- Zn2SiO4-III in Pnma, (011) surface: r²SCAN surface energy γ 0.9 J/m2
- In2BiSb in P2/m, (101) surface: r2SCAN+rVV10 surface energy γ 0.4 J/m2
- Mn3SiB in P-6m2, (11-23) surface: r²SCAN surface energy γ 1.7 J/m2
- Ca4Mg3H14 in P-62m, (11-22) face: r²SCAN surface energy γ 0.7 J/m2
- VCr2C in Cmcm, (041) face, no spin: r²SCAN surface energy γ 3.2 J/m2
- ZrNbMn4 in R3m, (12-32) face: r2SCAN+rVV10 surface energy γ 2.4 J/m2
- Mg2TcO4 in Imm2, (100) surface: r²SCAN surface energy γ 1.8 J/m2
- Nb6BiSb in Pm-3, (110) face: r²SCAN surface energy γ 2.0 J/m2
- MgTi4Mn2 in R-3m, (10-14) face: r²SCAN surface energy γ 1.7 J/m2
- D8m V5Si3, (321) face: r²SCAN surface energy γ 2.7 J/m2
- LaFe5P3 in Cmcm, (131) face: r²SCAN surface energy γ 1.5 J/m2
- LuOCl in P4/nmm, (001) face: r2SCAN+rVV10 surface energy γ 0.3 J/m2